Simulation summary

Formula & Space group & Functional & K0 [GPa] \\
\hline
Ta7V6 & R-3m & PBEsol & 210 \\
Cd2TiO4 & Pbam, No. 55 & r²SCAN & 168 \\
SrMgO2 & Pnma, No. 62 & r²SCAN & 111 \\
GdRu2B2 & Fddd & r²SCAN & 189 \\
Zr2Ta3Ge4 & P2_1/c, No. 14 & r²SCAN & 174 \\
ScZr2N3 & P6_3mc, No. 186 & r²SCAN & 242 \\
ordered Hf0.8Ti0.2N & C2/m, No. 12 & r²SCAN & 271 \\
alpha-molybdenum pentachloride & C2/m, No. 12 & r2SCAN+U+rVV10 & 14 \\
ordered Cd0.5Zn0.5GeAs2 & I-4, No. 82 & r2SCAN+rVV10 & 68 \\
Ca2Zn16Al & R3m & r²SCAN & 80 \\
La5N4 & I4/m, No. 87 & r²SCAN & 87 \\
Ba8CrNb7O28 & Cm, No. 8 & r²SCAN & 50 \\
Y2IrAl8 & P4/mmm & r²SCAN & 96 \\
Al7W12MoO48 & P1, No. 1 & r²SCAN & 44 \\
Hf3AlO & Cmcm & r²SCAN & 159 \\
Na6GaAs3 & P2_1/c, No. 14 & r2SCAN+rVV10 & 30 \\
BiTiNbO6 & Pna21 & r2SCAN+U & 135 \\
Ba12Pd5Cu & C2/m, No. 12 & r2SCAN+rVV10 & 13 \\
CaNi3Al2 & P6/mmm, No. 191 & r2SCAN+rVV10 & 120 \\
HfTi2Mn & Immm, No. 71 & r²SCAN & 140 \\
Ca6HfO8 & Fm-3m & r²SCAN & 109 \\
LaSiTe3 & P2_1/c, No. 14 & r2SCAN+rVV10 & 39 \\
Ti3Zn2N & P4_132, No. 213 & r²SCAN & 155 \\
MgFe48Sn15 & Fmm2, No. 42 & r²SCAN & 120 \\